Crystal, Space group, Functional, Remark, Result
monoclinic KRbLaYTe₄, P2/m, TASK, -, directionally averaged hole effective mass (harmonic mean) 0.524 m_0
triclinic Mg₄HfGe₃O₁₂, P-1, PBEsol, doubtful, directionally averaged hole effective mass (harmonic mean) 1.729 m_0
tetragonal Ga₂CS, I-42d, r²SCAN, -, directionally averaged hole effective mass (harmonic mean) 0.342 m_0
tetragonal LiMg₂AlO₄, I-42m, PBEsol, doubtful, directionally averaged hole effective mass (harmonic mean) 3.552 m_0
monoclinic InIBr₂, Cm, LDA, doubtful, directionally averaged hole effective mass (harmonic mean) 1.585 m_0
cubic ScPdP, F-43m, r²SCAN, -, directionally averaged hole effective mass (harmonic mean) 0.216 m_0
monoclinic Rb₂YScSe₄, P2/m, LDA, -, directionally averaged hole effective mass (harmonic mean) 0.391 m_0
Ag2HgSiSeTe3, Cm, r²SCAN+D3(BJ), -, directionally averaged hole effective mass (harmonic mean) 0.190 m_0
Ba4BiSbO8, Cmmm, BEEF-vdW, -, directionally averaged hole effective mass (harmonic mean) 1.222 m_0
orthorhombic Na₂AgBi, Cmcm, r²SCAN, -, directionally averaged hole effective mass (harmonic mean) 0.416 m_0; Voigt–Reuss–Hill shear modulus 14.33 GPa; VRH Young's modulus 35.95 GPa; Poisson's ratio νH in the Hill approximation 0.254; isotropic aggregate VP 2.811 km s⁻¹
Ba2Ag2S2Se, C2/m, r²SCAN, -, directionally averaged hole effective mass (harmonic mean) 0.867 m_0
monoclinic BiSbSeTe₂, P2/m, r²SCAN+D3(BJ), -, directionally averaged hole effective mass (harmonic mean) 0.140 m_0